Computed values

## hexagonal YCuSb(0001) slab (space group P6₃/mmc, hexagonal)
DFT (r2SCAN) results
E_surf: 1.36 J m-2

## Ba2InBi2F (space group P212121)
r²SCAN+rVV10 results
mass density: 6.88 g/cm3
energy relative to competing phases: -3 meV/atom
cohesion energy: 3.85 eV per atom

## monoclinic Cs₃K₂Sr₂Ta₂O₈F₃ (space group P2₁/c, monoclinic)
PBE0 results
mean atomic volume: 23.6 Å³ per atom

## hexagonal NdPtSn (space group P-62m, hexagonal)
DFT (r2SCAN) results
mass density: 11.03 g/cm3
energy relative to competing phases: -119 meV/atom
DOS at the Fermi level: 0.29 per eV per atom

## TaSe3 (space group P21/m), (001) surface
r²SCAN+D4 results
workfunction: 5.51 eV

## HoIr2P2 (space group P-3m1)
DFT (r2SCAN) results
mass density: 11.92 g/cm3
DOS at the Fermi level: 0.451 per eV per atom

## V9Te8 (space group P3m1)
DFT (r2SCAN) results
mass density: 6.50 g/cm3
energy relative to competing phases: 134 meV/atom
cohesion energy: 4.01 eV per atom

## tetragonal HfTi₂Hg₄ (space group I4/mmm, tetragonal)
DFT (r2SCAN) results
mean atomic volume: 19.7 Å³ per atom

## triclinic Na₄Mg₃CdH₁₂ (space group P-1, triclinic)
DFT (r2SCAN) results
B0: 41 GPa

## CoScO3 (space group Pnma)
DFT (r2SCAN) results
mean atomic volume: 9.2 Å³ per atom

## orthorhombic CsRh₄GeSiAs (space group Pmmm, orthorhombic)
DFT-PBEsol results
surface energy for the energetically favored orientation and termination: 0.02 J m-2
Φ (lowest-energy face, lowest-energy termination): 1.94 eV

## orthorhombic ordered SiSe₁.₅S₀.₅ (space group I2₁2₁2₁, orthorhombic)
r²SCAN+rVV10 results
mass density: 3.79 g/cm3
energy relative to competing phases: 42 meV/atom
cohesion energy: 3.99 eV per atom

## beta-TaON
hybrid DFT (HSE06) results
magnetization M: 0.00 μ_B/atom

## orthorhombic IrGe(011) slab (space group Pnma, orthorhombic)
the study of adsorption in HSE06 (starting from r²SCAN's structures) results
hybrid-DFT (HSE06) adsorption energy for *H: -0.62 eV
adsorption energy E_ads of CO calculated with the HSE06 hybrid functional: -1.58 eV
HSE06 adsorption energy difference E_ads(H) − E_ads(CO): 0.96 eV

## hexagonal Y₃Zr₃AuBi₂ (space group P-62m, hexagonal)
DFT (r2SCAN) results
E_form: -0.60 eV per atom

## Ni4Th3O4 (space group I4/mmm)
DFT (r2SCAN) results
E_form: -2.21 eV per atom

## Sc3WRe5 (space group P63/mcm), (11-22) surface
DFT (r2SCAN) results
workfunction: 3.83 eV

## triclinic CuTcAsO₇ (space group P-1, triclinic)
r²SCAN+U+rVV10 results
shear modulus μ: 34 GPa
Young modulus: 85 GPa

## KCu6O8 (space group C2/m)
r²SCAN+U+rVV10 results
mass density: 4.65 g/cm3
energy relative to competing phases: 197 meV/atom

## tetragonal Zn₂SbI(101) slab (space group I-42d, tetragonal)
r²SCAN+rVV10 results
remark: perhaps lowered by a distortion
E_surf: 0.46 J m-2

## tetragonal Y₂Pd₆B (space group P4/mmm, tetragonal)
DFT (r2SCAN) results
mass density: 9.35 g/cm3
energy relative to competing phases: 47 meV/atom
cohesion energy: 5.13 eV per atom
DOS at the Fermi level: 0.39 per eV per atom

## triclinic SrLa₃Cr₂Ru₂O₁₂ (space group P1, triclinic)
r²SCANh results
mean atomic volume: 12.0 Å³ per atom

## monoclinic Gd₂GaHf₃N₃ (space group C2/m, monoclinic)
DFT (r2SCAN) results
remark: the magnetic order is undecided
maximum local magnetic moment: 6.95 μ_B
magnetisation μ0M: 0.00 T
spin polarization ratio at the Fermi energy (absolute value): 0.00 %
lowest energy among non-FM spin configurations, referenced to FM: -7 meV per magnetic atom

## cubic Nb₃Sb₂Te₅ (space group I-43m, cubic)
r²SCAN+rVV10 results
mean atomic volume: 23.9 Å³ per atom

## PaGe (space group P63/mmc)
DFT (r2SCAN) results
average energy of a set of vacancies: 2.67 eV

## monoclinic KAg₂VO₄ (space group C2/c, monoclinic)
r²SCAN+rVV10 results
electron effective mass m*: 1.39 m_0

## Zr5In12Sn3 (space group I4/m)
DFT (r2SCAN) results
B0: 86 GPa

## cubic Ta₄C₃N (space group Pm-3m, cubic)
DFT-PBEsol results
mass density: 14.84 g/cm3
energy relative to competing phases: 59 meV/atom
DOS at the Fermi level: 0.34 per eV per atom

## orthorhombic CaY₃CuAu₃Si₄ (space group Cmcm, orthorhombic)
DFT (r2SCAN) results
B0: 94 GPa

## LiNiSn (space group F-43m), (111) surface, no spin
DFT (r2SCAN) results
E_surf: 0.85 J m-2

## Co5NiGeSi (space group P21/m)
DFT (r2SCAN) results
mean atomic volume: 11.0 Å³ per atom

## CuReO4 (space group Cmcm)
r²SCAN+U+rVV10 results
mass density: 6.50 g/cm3
energy relative to competing phases: 26 meV/atom
observed: CuReO4 (phase not stated): density 5.7 g/cm³